amorphous HfO₂ with 6.7 OH per 100 Å² of surface, trimethylgallium adsorbed on a full inhibitor layer of aniline (bound by aniline + OH* → C6H6N* + H2O; 4.2 per nm²), less one molecule per cell,, A = 1.19 nm², P = 10 Pa | transition-state theory on r2SCAN+rVV10 (remark: not checked against measurements; one patch of a glass that a learned potential made; with estimated vibrations) | log10 of the equilibrium fractional coverage by the intact molecule, ignoring reactions (250 °C) -6.1
bare Pt(111) surface, H2O adsorbed on a full inhibitor layer of butanal (bound by butanal → C4H7O* + ½ H2; 5.4 per nm²), A = 1.67 nm², P = 10 Pa | transition-state theory on rev-vdW-DF2//r2SCAN+rVV10 (remark: r2SCAN+rVV10 missed its lab check on layers' densities and losses) | log10 of the equilibrium fractional coverage by the intact molecule, ignoring reactions (250 °C) -11.6
bare W(110) surface, dimethylbis(methylcyclopentadienyl)hafnium adsorbed on a full inhibitor layer of acetylacetone (enol) (bound by Hacac → C5H7O2* + ½ H2; 2.7 per nm²), A = 1.48 nm², P = 10 Pa | transition-state theory on r2SCAN+rVV10 (remark: not checked against measurements; with estimated vibrations) | log10 of the equilibrium fractional coverage by the intact molecule, ignoring reactions (250 °C) -8.7
amorphous SiO₂ with an OH density of 4.1 nm⁻² and an adsorbed O-Ru(cymene)(chd·H)* left by O-H* + Ru(cymene)(chd), H2 adsorbed, A = 1.45 nm², P = 10 Pa | transition-state theory on rev-vdW-DF2//r2SCAN+rVV10 (remark: not checked against measurements; one patch of a glass that a learned potential made; the precursor's own reaction is doubtful; the slab has a lower form) | log10 of the equilibrium fractional coverage by the intact molecule, ignoring reactions (250 °C) -6.4
a-WO₃ with 4.1 OH/nm² (W native oxide model), tricarbonyl(1,3-cyclohexadiene)ruthenium adsorbed, A = 1.46 nm², P = 10 Pa | transition-state theory on HSE06-D3(BJ)//r2SCAN+rVV10 (remark: not checked against measurements; one patch of a glass that a learned potential made) | log10 of the equilibrium fractional coverage by the intact molecule, ignoring reactions (250 °C) -5.7
amorphous Si3N4 with 4.3 NH2 and 4.3 NH per nm², tricarbonyl(trimethylenemethane)ruthenium adsorbed on a full inhibitor layer of phenol (bound by phenol → C6H5O* + H*; 1.7 per nm²), 1.16 nm² cell, gas at 10 Pa | transition-state theory on ωB97M-V//r2SCAN+rVV10 (remark: not checked against measurements; one patch of a glass that a learned potential made; the slab has a lower form; with estimated vibrations) | log10 of the equilibrium fractional coverage by the intact molecule, ignoring reactions (250 °C) -6.3
bare Cu(111), dicarbonyl(cyclopentadienyl)cobalt adsorbed on a full inhibitor layer of aniline (bound by aniline → C6H6N* + ½ H2; 5.4 per nm²), 1.48 nm² cell, gas at 10 Pa | transition-state theory on rev-vdW-DF2//r2SCAN+rVV10 (remark: not checked against measurements; with estimated vibrations) | log10 of the equilibrium fractional coverage by the intact molecule, ignoring reactions (250 °C) -10.6
4H-SiC(0001), with one H on each top Si atom, MoF6 adsorbed, 0.98 nm² cell, gas at 10 Pa | transition-state theory on optB88-vdW//r2SCAN+rVV10 (remark: not checked against measurements; an electron probably moves on adsorption; on the hexagonally stacked one of this polytype's two terraces) | log10 of the equilibrium fractional coverage by the intact molecule, ignoring reactions (250 °C) -9.1
H-passivated Si(110) with a single H bonded to every outermost Si atom, MoOCl4 adsorbed, A = 1.25 nm², P = 10 Pa | transition-state theory on r2SCAN+rVV10 (remark: not checked against measurements; an electron probably moves on adsorption) | log10 of the equilibrium fractional coverage by the intact molecule, ignoring reactions (250 °C) -7.3
clean TiN(100) surface, bis(ethylcyclopentadienyl)ruthenium adsorbed on a full inhibitor layer of acetone (bound by acetone → C3H5O* + ½ H2; 3.4 per nm²), A = 1.78 nm², P = 10 Pa | transition-state theory on optB88-vdW//r2SCAN+rVV10 (remark: not checked against measurements; with estimated vibrations) | log10 of the equilibrium fractional coverage by the intact molecule, ignoring reactions (250 °C) -6.7
bare Ru(0001) surface, bis(cyclopentadienyl)dimethylhafnium adsorbed on a full inhibitor layer of butanal (bound by butanal → C4H7O* + ½ H2; 3.8 per nm²), A = 1.57 nm², P = 10 Pa | transition-state theory on optB88-vdW//r2SCAN+rVV10 (remark: not checked against measurements; with estimated vibrations) | log10 of the equilibrium fractional coverage by the intact molecule, ignoring reactions (250 °C) -6.5
bare NiAl(110), tetrakis(ethylmethylamido)hafnium adsorbed, 0.92 nm² cell, gas at 10 Pa | transition-state theory on optB88-vdW//r2SCAN+rVV10 (remark: not checked against measurements; crowded by its periodic images) | log10 of the equilibrium fractional coverage by the intact molecule, ignoring reactions (250 °C) 0.0